Calculated properties

Compound; Symmetry; Case; Method; Remark; Net spin on the atom (in its Voronoi cell) [electrons]
HfO2; Pca21; Ti on Hf's site, charge -2, spin 1, about C1 symmetry, nucleus: Ti with 7 O at 2.15 to 2.40 Å, part of the defect and with the most spin; r2SCAN on HSE06 geometries; the electron may be partly the host's own; 1.576